Computed values

Ta2IrGa3 in P63/mmc by r²SCAN => Bader partial charge averaged over Ta sites 0.85 e, Bader partial charge averaged over Ir sites -1.72 e, Bader partial charge averaged over Ga sites 0.01 e
zirconium niobium silicide Zr2Nb3Si4 in P21/c by r²SCAN => Bader partial charge averaged over Zr sites 1.45 e, Bader partial charge averaged over Nb sites 0.77 e, Bader partial charge averaged over Si sites -1.30 e